Simulation summary

Q: What does rev-vdW-DF2 give for a single Sn_Si defect 4.4 Å beneath the Si-terminated t-MoSi2(112) surface (remark: this method missed its lab check on pure metals)?
A: The energy change on replacing one silicon atom with tin (source: solid α-tin, sink: solid silicon) is 1.79 eV.

Task: estimate the RPBE on rescaled rev-vdW-DF2 geometries result for Cl in place of one Si atom 5.1 Å below the Si-terminated C49-TiSi2(021) surface (axes a < c < b) (remark: the same calculation in rev-vdW-DF2 missed its lab check on pure metals; the real surface would probably be partly covered by its own adatoms).
Answer: energy to replace one silicon atom with chlorine, referred to gaseous HCl less half a molecule of H2 and to solid silicon 3.19 eV

Task: estimate the BEEF-vdW on rescaled rev-vdW-DF2 geometries result for C_Si in NiSi(111) (Ni/Si-terminated, site depth 0.3 Å) (axes b < a < c) (remark: the same calculation in rev-vdW-DF2 missed its lab check on pure metals).
Answer: substitutional defect formation energy (μ_C from gaseous CH4 minus 2 H2, μ_Si from bulk solid Si) 3.66 eV and ΔE_seg (this site minus the equivalent site at 4.9 Å depth) -0.74 eV